Computed values

compound & method & ΔE vs. initial structure [eV] \\
\hline
Si: silicon with 1 Ge and 1 P added, and 3 Si removed, in charge state −2, structure a27302 & PBEsol & -0.28 \\